- hcp Ni (0001) surface, 14.1 Å slab: DFT (r2SCAN) magnetic moment 0.7 Bohr magnetons per atom
- Zn$_{2}$MgO$_{3}$ in P3m1, Fe$_{\mathrm{Zn}}$ (site 2 of 4), 1/12 substitution: DFT (PBEsol) (remark: doubtful: the moment doesn't fit the electron count, so bands are partly filled on this k-mesh) total spin magnetic moment of the cell 4.363 μB, maximum spin magnetic moment on a single atom 3.343 μB
- In$_{6}$PN$_{5}$ (10-10) surface in P31m, 5.5 Å slab: DFT (PBEsol) surface formation energy 1.4 J/m²
- chalcopyrite CdSiAs$_{2}$ in I-42d, Zn$_{\mathrm{Cd}}$, 1/8 substitution: DFT (PBEsol) substitution energy E$_{sub}$ -0.1 eV
- α-Pt$_{2}$Si (1 0 0) surface, 9.9 Å slab: DFT (PBEsol) N(E) within ~0.2 eV of E$_{F}$ 0.444 states/eV per atom
- ordered NiGe$_{0.5}$Si$_{0.5}$ in P2$_{1}$/m: DFT (PBEsol) formation enthalpy -0.5 eV/atom
- stishovite (SiO2) in P42/mnm, neutral Si vacancy, 24-atom cell: PBE+D3(BJ) (remark: doubtful: the moment doesn't fit the electron count, so bands are partly filled on this k-mesh) total spin magnetic moment of the cell 3.18 μB, maximum spin magnetic moment on a single atom 0.338 μB
- PtFeSi$_{2}$ (0 0 1) surface in P2$_{1}$, 4.7 Å slab: hybrid DFT (HSE06) (remark: doubtful: the step to a band edge, which was taken from another method's bands, may not hold here) electron affinity (EA) 4.8 eV
- rock-salt NaCl in Fm-3m, (001) surface, 14.0 Å film: PBE0@PBE ionization potential 8.1 eV [expt.: NaCl (Fm-3m): ionisation energy 9 eV]
- HfMoN2 in P-6m2: DFT (PBEsol) (remark: without LO-TO splitting) ω$_{max}$(Γ) 538 cm⁻¹
- β-Si$_{3}$N$_{4}$ in P6$_{3}$/m, C$_{\mathrm{N}}$ (site 1 of 2), 1/16 substitution: DFT (PBE) cell length a 7.723 Å, c lattice constant 2.920 Å, average distance from the dopant site to its 3 nearest neighbors 1.824 Å, ΔV/V (per-atom volumes) 1.448 %
- TiTaSi$_{2}$ (11-20) surface in R-3m, 5.4 Å slab: DFT (PBEsol) N(E) within ~0.2 eV of E$_{F}$ 0.900 states/eV per atom